hybrid DFT (HSE06) gives a neutral Pt-on-Pd antisite defect (PtPd) (5-fold site) in tetragonal Pd3PtCa2Si4 (space group P-4m2, #115) (supercell size: 40 atoms, reference: pure elements) (remark: doubtful: it includes the strain energy of another functional's geometry) a formation energy of -0.67 eV.